Compound & Theory & Remark & Result \\
\hline
cubic YN(100) on top of cubic InP(110) & r2SCAN+rVV10 & - & work of separation 0.677 J/m²; shortest distance across 2.34 Å; interface dipole -1.64 eV \\
D022 NbGa₃(101) on top of tetragonal CuAlS₂(101) & r2SCAN+rVV10 & this method failed a lab check: work of separation & work of separation 1.57 J/m² \\
orthorhombic RbO(011) on top of cubic Si(100), lattice match 3 & r2SCAN+rVV10 & - & work of separation 0.442 J/m²; shortest distance across 3.46 Å; interface dipole -3.01 eV \\
cubic TiW(110) [bcc (110)] on top of zircon-type HfSiO₄(101) & r2SCAN+rVV10 & this method failed a lab check: work of separation & work of separation 1.93 J/m² \\